{"formula": "cubic perovskite CsHgF3", "sg": "Pm-3m", "case": "+2.4% biaxial strain in the (001) plane", "xc": "GW (G0W0 from LDA)", "calculated min. direct gap [eV]": 4.763}
{"formula": "B2NP", "sg": "P-6m2", "case": "at 3 GPa", "xc": "PBE+D3(BJ)", "a-axis lattice constant [angstrom]": 2.897, "lattice parameter c [angstrom]": 6.178, "density [g cm⁻³]": 2.464, "⟨d_NN⟩ [angstrom]": 1.672, "shortest B nearest-neighbour distance [angstrom]": 1.672, "longest B–neighbour distance in the first coordination sphere [angstrom]": 1.672}
{"formula": "IrAg", "sg": "P-6m2", "xc": "PET-OMat-S (machine-learned potential)", "volume per atom [Å3/atom]": 16}
{"formula": "Mo6Cu7", "sg": "R-3m", "case": "+2% (0001) biaxial strain", "xc": "PBEsol", "density of electronic states g(E) within roughly 0.4 eV on either side of the Fermi level [states/eV per atom]": 0.828, "strain energy [meV/atom]": 12.29, "mean biaxial stress (tension positive) [GPa]": 7.595}